Formula, System, Method, Remark, Segregation energy from a substitutional site in bulk HfO2 (negative if bound) [eV]
Al on a Hf site at the (101) twin boundary of monoclinic HfO2, "Hf-site substitutional, d = 1.6 Å from the boundary plane, q = -1, 1 solute per 0.82 nm² of boundary area", DFT (r2SCAN), not checked against measurements; no finite-size charge correction, -0.60